Pd2ZnIn4 (#166) | DFT-r2SCAN | occupation n_4d per Pd atom 9.3 | occupied Pd 4d band centre relative to E_F -3.41 eV | occupation n_3d per Zn atom 10 | occupied Zn 3d band centre relative to E_F -7.49 eV | occupation n_5s per In atom 1.2 | occupied In 5s band centre relative to E_F -5.37 eV
BaB2C2 (#140) | DFT-HSE06 | calculated smallest valence-to-conduction band separation at the same k-point 0.88 eV | calculated band-gap energy (incl. SOC) 0.40 eV | calculated SOC-corrected minimum direct gap 0.88 eV
CaAg3Ga2 (#191) | DFT-r2SCAN | plasma frequency 5.46 eV | rms electron group velocity at E_F 7.72 ×10⁵ m/s | resistivity–mean free path product (ρλ) 14.0 ×10⁻¹⁶ Ω m² | lowest Drude plasma frequency 4.59 eV | highest plasma frequency ω_p in any direction 6.89 eV | ρ × λ (best axis) 10.3 ×10⁻¹⁶ Ω m²
Y3PdO (#63) | DFT-r2SCAN | Re(ε) at 633 nm -4.5 | ε″(633 nm) 16
LiPt2Al (#139) | DFT-r2SCAN | Re(ε) at 633 nm -9.9 | ε″(633 nm) 17
Mg3Au2Zn2 (#65) | DFT-r2SCAN | spectral extent of optical hyperbolicity 0.00 eV | average imaginary part of the interband relative permittivity (800–2500 nm) 50
RbVO2(SeO4)·3H2O (#4) | DFT-r2SCAN | linear pressure coefficient of E_g -1.8 meV/GPa | calculated volume deformation potential of the band gap a_V 0.05 eV | calculated rate of change of the minimum vertical gap with the natural logarithm of volume -0.09 eV | bulk modulus B 28.2 GPa
InGa4Al (#12) | DFT-r2SCAN | Re(ε) at 633 nm -27 | ε″(633 nm) 29